Calculated properties

MgPd4In3 (Im-3m, No. 229) was studied in r2SCAN, where its theoretical density equals 9.68 g/cm³, its signed distance to the hull of all other phases (positive above) equals -1 meV atom⁻¹, its E_coh equals 3.81 eV per atom and its N(EF) equals 0.34 per eV per atom.
SrScO(BO3) (Pnma) was studied in r2SCAN, where its theoretical density equals 3.93 g/cm³, its signed distance to the hull of all other phases (positive above) equals 31 meV atom⁻¹ and its E_coh equals 6.65 eV per atom.
Within r²SCAN+rVV10, Ga2TeS2 (I4_1md, No. 109) is found to have a theoretical density of 4.34 g/cm³, a signed distance to the hull of all other phases (positive above) of -18 meV atom⁻¹ and an E_coh of 3.63 eV per atom.
Within r2SCAN, LaNiAsN (P-6m2, No. 187) is found to have a theoretical density of 7.36 g/cm³, an E_coh of 4.81 eV per atom and a N(EF) of 0.855 per eV per atom.
CsTaMoO6 (Ima2, No. 46) was studied in r2SCAN, where its theoretical density equals 5.90 g/cm³, its signed distance to the hull of all other phases (positive above) equals -32 meV atom⁻¹ and its E_coh equals 6.09 eV per atom.
Within r²SCAN+rVV10, CaGa2Cl6 (R-3, No. 148) is found to have a theoretical density of 2.53 g/cm³, a signed distance to the hull of all other phases (positive above) of -1 meV atom⁻¹ and an E_coh of 3.57 eV per atom.
CeCu2P2 (P-3m1, No. 164) was studied in r2SCAN, where its theoretical density equals 6.30 g/cm³, its signed distance to the hull of all other phases (positive above) equals -53 meV atom⁻¹ and its E_coh equals 4.57 eV per atom.
Li6TiSi2O9 (Cmc21) was studied in r2SCAN, where its theoretical density equals 2.62 g/cm³, its signed distance to the hull of all other phases (positive above) equals 37 meV atom⁻¹ and its E_coh equals 5.47 eV per atom.